crystal & case & functional & force on chlorine directed back towards the surface at 10.31 fs [eV/Å] & force on chlorine directed back towards the surface at 22.53 fs [eV/Å] & force on chlorine directed back towards the surface at 37.93 fs [eV/Å] & force on chlorine directed back towards the surface at 59.93 fs [eV/Å] & force on chlorine directed back towards the surface at 136.93 fs [eV/Å] \\
\hline
Si(100)-(2×1):H surface (initially one H per dimer atom) with HCl added at a coverage of 3.4 nm⁻² & recoil ejection of Cl from the surface, kick along the outward normal to the Cl atom, which has 1 Cl-Si bond to the surface and is outermost, 1.18 nm² cell at 0 K, one trajectory after a recoil of 4.685 eV & r2SCAN molecular dynamics & 2.06 & 2.52 & 2.62 & 2.77 & 1.52 \\